First-principles data

According to rev-vdW-DF2, solid Zn2(C9H18NO)2(Et)2 (C9H18NO has SMILES CC1(C)CCCC(C)(C)N1[O-]) (molecular crystal, P-1, 1 formula unit per primitive cell, disordered crystal approximated by an ordered cell) has a density of 1.342 g/cc and a lowest optical phonon frequency at Γ of 25 cm-1.
According to HSE06 on r2SCAN geometries, a Ga atom (neighbours O at 1.79, 1.85, 1.85 and 2.00 Å; nearest metal Ga at 2.84 Å; 3.05 Å from the defect) at an O vacancy (charge +2; the missing O was bonded to 1 In and 2 Ga; nearest metals Ga at 2.0 Å, In at 2.4 Å, Ga at 3.0 Å, Ga at 3.1 Å and Ga at 3.2 Å) in amorphous In-Ga-Zn oxide (In:Ga:Zn = 1:2:1) (remark: such values missed their lab check; a learned potential made the glass) has a ⁷¹Ga quadrupolar coupling constant C_Q of 33.8 MHz and an asymmetry parameter η of the electric field gradient tensor of 0.63.
At the HSE06 on r2SCAN geometries level, an added Rh atom in a-MgSiO3 (total cell charge 0, mean over cells of the lowest-energy site) (remark: not checked against measurements; a learned potential made the glass; the glass settled further in some cells) shows a solution energy with a gas-phase Rh atom as reference of -1.65 eV.
At the DFT-r2SCAN level, an O atom (bonded to 3 Ga at 1.86 to 1.90 Å) in a-Ga-Zn-O (cation ratio Ga:Zn = 2:1) (defect-free quenched configuration #4) (remark: such values missed their lab check; a learned potential made the glass) shows an oxygen-17 quadrupolar coupling C_Q of 5.93 MHz and an asymmetry parameter η of the electric field gradient tensor of 0.50.
At the rev-vdW-DF2 level, Sc substituting for one Ti atom at a depth of 4.7 Å in Si-terminated C54 TiSi2(111) (cell edges a₀ < b₀ < c₀) (remark: the clean surface is partly reconstructed) shows a Sc height above the topmost atoms of the clean surface of -4.67 Å, a deviation of the scandium atom from the regular lattice position of 0.02 Å, a distance between Sc and the closest Si atom of 2.60 Å, a distance between Sc and the closest Ti atom of 3.17 Å, a Sc Bader charge of 1.23 e and a max. host atom displacement of 0.09 Å.
At the B3LYP-D4/C-PCM level, the first intermediate in the aqueous cleavage of the Si-O bond of Si(OH)F2-OSi(OH)3 (a cluster model of SiO2) by HO2⁻ (keeping its O-O bond) (3 further explicit waters, etchant at 1 mol/L, associative path; at this point: adduct) shows a Si–O distance to the leaving group of 1.653 Å.
At the rev-vdW-DF2//r2SCAN+rVV10 level, the reaction O-H* + BH3 → O-BH2* + H2 (first ligand exchange) on hydroxylated m-HfO2(-111) with 2.3 terminal and 2.3 bridging OH per nm² (lateral cell size 1.31 nm²) (remark: r2SCAN+rVV10 missed its lab check on barriers; other bonds change too) shows an energy barrier relative to the adsorbed reactants of 0.70 eV, a transition-state energy relative to the separated reactants of -1.18 eV and an E_a,rev (from adsorbed products) of 1.16 eV.
According to PBEsol on HSE06 geometries, an Au–In defect pair (AuSi–InSi) in Si-I (charge -1, spin 1/2, about Cs symmetry, nucleus: In with 3 Si at 2.53 to 2.54 Å and 1 Au at 2.74 Å, part of the defect, 3.84 Å from the atom with the most spin) (remark: the isotropic part lacks core polarization) has a ¹¹⁵In isotropic hyperfine constant of -31.5 MHz and an anisotropic ¹¹⁵In hyperfine interaction constant b (A∥ = a + 2b) of 8.72 MHz.
According to HSE06 ΔSCF on r2SCAN+rVV10 geometries, a surface O atom (bonded to H and Si, and to Y of the adsorbate; donating an H bond to O; 0.1 Å above the adsorbate-free surface's top heavy atom) beside intact adsorbed Y(EtCp)3 on OH-terminated α-cristobalite SiO2(101) bearing 4.9 single Si–OH groups per square nanometer (surface concentration Γ = 0.61 nm⁻²) (remark: its lab check passed, but had no case like this) has a binding energy E_b of the oxygen 1s level with respect to the vacuum level of the surface without adsorbates (calibrated to one measured line) of 538.59 eV and an O 1s BE shift from the substrate signal of 0.64 eV.
According to transition-state theory on RPBE with PBEsol's prefactor, a single Al atom adsorbed at a close-packed step of Rh(100) (remark: the same calculation in r2SCAN+rVV10 missed its lab check on barriers; the prefactor is assumed, and may be tenfold off) has a rate constant k(25 °C) per path for descent of the step by the exchange mechanism of 0.0033 s⁻¹, a rate constant k(100 °C) per path for descent of the step by the exchange mechanism of 4.0 s⁻¹, a rate constant k(250 °C) per path for descent of the step by the exchange mechanism of 13000 s⁻¹ and a rate constant k(400 °C) per path for descent of the step by the exchange mechanism of 1.2e+06 s⁻¹.
According to LAK on r2SCAN geometries, an O atom (bonded to 2 Ga and 1 Zn; 2.80 Å from the defect) at interstitial H (charge -1; as H on metal; nearest metals Zn at 1.6 Å, In at 2.0 Å, Zn at 2.7 Å, Zn at 2.8 Å and Zn at 3.1 Å) in amorphous In-Ga-Zn oxide (In:Ga:Zn = 4:2:3) (remark: such values missed their lab check; a learned potential made the glass; usually not the lowest form at this charge; includes a lasting rearrangement of the glass) has an oxygen-17 quadrupolar coupling C_Q of 4.85 MHz.
At the r2SCAN ΔSCF on r2SCAN+rVV10 geometries level, a C atom (bonded to H and 2 O) of intact adsorbed HCOOH on fluorinated wurtzite ZnO(10-10), with 11.9 F per nm² (coverage 0.75 per nm²) (remark: not checked against measurements; the surface is metastable, as it has a lower form; at best metastable, as a reacted form is lower) shows a ΔBE_i(C 1s) vs. gas-phase HCOOH, C bonded to H and 2 O of 1.81 eV.
According to PBEsol on rescaled r2SCAN geometries, a freestanding 2.29-nm-diameter nanowire oriented along the [110] direction of Ag (space group Fm-3m, no. 225) (69 atoms/cell) (remark: this method missed its lab check on elements' work functions) has a work function Φ of 4.41 eV.
According to DD-RSH-CAM, I on S's site in 3R-MoS2 (space group R3m) (on the 3a site with 3 Mo neighbours at a mean 2.40 Å) (remark: this method missed its lab check on levels) has a luminescence band width at 300 K for capture of a hole by the defect with charge 0 of 0.18 eV.
At the rev-vdW-DF2//r2SCAN+rVV10 level, the removal of one surface atom as SiBr2(g) on Br-covered buckled-dimer Si0.5Ge0.5(100)-p(2×2) (8.2 Br per nm², starting from the bare surface) (A = 1.23 nm² per surface cell) (remark: not checked against measurements; a rebuilt layer, which a real surface needn't reach; an upper bound; one random arrangement of the alloy) shows a lowest removal energy found among the sites, with any ligands supplied by the surface of 2.58 eV.
According to HISS, a substitutional Hg impurity at the Al site (HgAl) in corundum (Al2O3) (net spin moment: 2 μB for charge +1, 1 μB for charge 0) (remark: such values missed their lab check) has a Franck–Condon energy E_FC in final charge state +1, from the ground-state geometry of initial charge state 0 of 1.07 eV, a S (q = +1, from the q = 0 geometry) of 22, a 1D effective phonon energy ħΩ, charge +1, +1/0 CCD of 38 meV, a Franck–Condon energy E_FC in final charge state 0, from the ground-state geometry of initial charge state +1 of 1.17 eV, a S (q = 0, from the q = +1 geometry) of 24 and a 1D effective phonon energy ħΩ, charge 0, +1/0 CCD of 38 meV.